First-principles data

r2SCAN gives MnMoN2 (Pbcm, no. 57) a volume per atom of 10.0 A^3/atom.

PBEsol+DMFT at 600 K, paramagnetic predicts that VS (vanadium(II) sulfide) (Pmmn, no. 59) has a largest unscreened (instantaneous) local moment along one axis within DMFT of 3.02 Bohr magnetons, a largest long-lived local moment of the paramagnet along a single axis from dynamical mean-field theory of 2.88 Bohr magnetons and a PM-phase electronic gap within DMFT of 0.6 eV.